Simulation summary

With r²SCAN, we obtain for the neutral Hᵢ defect in Zn₆MgO₇ in #160 (42-atom simulation cell, with respect to the elemental phases) a formation energy of 1.64 eV.
Calculations on a neutral Cu interstitial in Ca4Cu3Zn in Pmm2 (32-atom cell, from the pure elements) with rev-vdW-DF2 (remark: doubtful: it includes the strain energy of another functional's geometry) yield a formation energy of 0.70 eV.
Calculations on the neutral V(Se) defect (site 2 of 2) in Sn₅S₆Se₄ in #164 (45-atom simulation cell, with respect to the elemental phases) with r²SCAN+D3(BJ) yield a formation energy of 1.53 eV.
With r²SCAN, we obtain for the neutral V(Ta) defect (13-fold site) in Ni₂Ta₃ in #139 (Ta-rich environment, 25 atoms per supercell) a formation energy of 3.55 eV.
With r²SCAN, we obtain for the neutral V(La) defect (next to 2 Al, 6 Ga and 4 La) in AlGa₃La₃ in #2 (28-atom simulation cell, with respect to the elemental phases) a formation energy of 2.58 eV.
Calculations on the neutral V(N) defect in Cd₂OsC₆N₆ in #162 (30-atom simulation cell, with respect to the elemental phases) with PBEsol yield a formation energy of 4.52 eV.
Calculations on the neutral V(Zn) defect in SnZnMnSe₄ in #74 (28-atom simulation cell, with respect to the elemental phases) with PET-OMat-S (machine-learned potential) yield a formation energy of 0.86 eV.
Calculations on the neutral Oᵢ defect in Pb₂ScLiO₆ in #146 (40-atom simulation cell, with respect to the elemental phases) with r²SCAN+rVV10 yield a formation energy of 1.26 eV.